Computed values

| Crystal | Space group | System | Method | Remark | Result |
|---|---|---|---|---|---|
| diamond cubic Si | - | Ni at a substitutional site (NiSi), total magnetic moment 0 μB for q = 0 and 1 μB for q = -1 | DD-r2SCAN | the spin is unsure; other motions may carry the capture; the carrier changes its orbital on the way; such barriers missed their lab check, and real ones can be far lower | Marcus-theory energy barrier to hole capture, initial charge -1 0.39 eV |
| MAX-phase V2GaC | - | - | PBEsol + Boltzmann transport | the same calculation in r2SCAN missed its lab check | phonon-limited electrical resistivity along a at 673 K 38.8 μΩ cm; electron-phonon resistivity at 673 K along [001] 84.4 μΩ cm; ρph,avg at 673 K (average over directions) 47.3 μΩ cm |
| Mo(110), with half a layer of O in threefold hollows (2×1) | - | N atom (in C3H3N2; bonded to H and 2 C) of reacted imidazole (split into C3H3N2 (on Mo) and H (on Mo)), coverage 0.89 per nm² | r2SCAN+rVV10 | other products may be lower | internuclear distance of the nitrogen-hydrogen bond 1.01 Å; shortest N–C bond 1.35 Å; longest N–C bond length 1.38 Å; z coordinate relative to the highest non-hydrogen atom of the slab without adsorbate 2.0 Å |
| hydroxylated monoclinic HfO2(001) (bridging OH density 7.6 nm⁻²) | - | band of the antisymmetric Hf-O stretch of O bonded to three Hf (mixed with the skeletal bend at Hf bonded to seven O; the 3rd highest in wavenumber of 3 such; one mode per cell) at the reacting site after the step O-H* + HfCl4 → O-HfCl3* + HCl, slab model with a cell area of 1.1 nm² | rev-vdW-DF2 | not checked against measurements; the product may have lower forms; less sure, as it couples to atoms that were held | IIR per cell (E ⊥ surface) 0.7 km/mol |
| dicobalt hexacarbonyl tert-butylacetylene adsorbed on bare CoSi2(111), ending in a Si-Co-Si trilayer | - | molecular adsorption, coverage 0.91 nm⁻² | vdW-DF2 | not checked against measurements | adsorption energy (negative if bound) -0.83 eV |
| gaseous MoO(NH2) | - | name: amidooxomolybdenum | ωB97M-V without VV10//ωB97X-D3(BJ) | - | net dipole moment 3.37 D |
| hydroxyl-terminated α-Al2O3(0001) (15.3 μ-OH/nm²) | - | band of the Al-O stretch of OH bonded to two Al (mixed with the motion of the slab's own bonds; one mode per cell) at the reacting site after the step O-H* + SiMe2(NMe2)2 → O-SiMe2(NMe2)* + HNMe2, slab model with a cell area of 1.4 nm² | r2SCAN+rVV10 | the product may have lower forms; less sure, as it couples to atoms that were held | weight of the assigned motion in the band 40 % |
| bulk GaN (P63mc) in which sulfur occupies 2.78% of the nitrogen positions (impurity density 1.2×10²¹ cm⁻³) | - | regularly spaced neutral dopants, constrained to the pristine r2SCAN cell, no SO coupling | HSE06 on r2SCAN geometries | not checked against measurements | folding-corrected band slope dE/dk at the Fermi surface relative to the undoped band's 1.01; spectral weight of the unfolded band at the Fermi surface 95 %; proportion of the band's wavefunction weight on S sites at E = EF 0.8 %; wavefunction weight of the undoped band on the replaced atom at kF 1.8 % |
| gas-phase dissociation 1,3,5-C6H3F3⁻ → C6H2F3⁻ (SMILES Fc1[c]c(F)cc(F)c1) + H | - | parent molecule: 1,3,5-trifluorobenzene | ωB97M-V//ωB97X-D3(BJ) | not checked against measurements; the ion is at best metastable | energy change on dissociation at 0 K 1.86 eV |
| amorphous In-Ga-Zn oxide (In:Ga:Zn = 2:2:1) | - | O atom (bonded to 3 In; 2.89 Å from the defect) at interstitial H (charge +1; as a hydroxyl; nearest metals Ga at 2.4 Å, In at 2.5 Å, Zn at 2.8 Å, Ga at 2.9 Å and In at 3.4 Å) | LAK on r2SCAN geometries | such values missed their lab check; a learned potential made the glass | NQCC C_Q for ¹⁷O 3.97 MHz |
| Al(111) with a terrace Br density of 0.9 per nm² | - | etch step *AlBr2 + *Br → AlBr3(g) (the Al is an adatom, and takes Br from the terrace), in-plane supercell area: 1.10 nm2 | r2SCAN+rVV10 | - | zero-point energy (ZPE) contribution to the barrier height, relative to the path's starting point -0.01 eV; ZPE correction to the reaction energy toward the non-interacting products 0.01 eV |
| Lu3BC3 | Cmcm | r2SCAN structure, axes a < b < c | r²SCAN | - | ballistic-limit conductance per cross-sectional area, current crossing the (111) plane 0.140 ×10¹⁵ S/m² |
| reaction Ir(acac)(CO)2* → Ir(CH3C(O)CHC(CH2)O)(CO)2* + H* on Al/Ir-terminated IrAl(110) | - | acac: acetylacetonate | r2SCAN+rVV10//rev-vdW-DF2 | this method puts whole depositions too far uphill | ΔE_rxn (species adsorbed separately) -0.60 eV |
| bare RuAl(110) surface | - | C atom (bonded to H, 2 C and Co; one of 5 alike) of intact adsorbed CoCp(CO)2, adsorption density 1.00 nm⁻² | RPBE ΔSCF on r2SCAN+rVV10 geometries | its lab check passed, but had no case like this | C 1s BE (vs. EF, one-point calibration to experiment) 284.46 eV |
| amorphous SiO2 surface bearing 4.1 OH groups per nm² | - | tetrakis(dimethylamido)titanium adsorbed on a full inhibitor layer of acetic acid (bound by AcOH + OH* → C2H3O2* + H2O; 3.4 per nm²), less one molecule per cell,, surface cell area 1.45 nm², p = 10 Pa | transition-state theory on optB88-vdW//r2SCAN+rVV10 | not checked against measurements; one patch of a glass that a learned potential made; the slab has a lower form; with estimated vibrations | base-10 logarithm of the equilibrium fractional coverage of the intact adsorbate at 250 °C, without reactions -5.3 |
| Ru | P63/mmc, #194 | boron atoms inserted at random interstitial positions, N_defects/N_sites = 12.0/100, static ions, directional average | LDA + Kubo-Greenwood on PBEsol geometries | not checked against measurements | ρ0 38.9 μΩ cm; residual electrical resistivity normalized by defect concentration 3.2 μΩ cm per % of sites |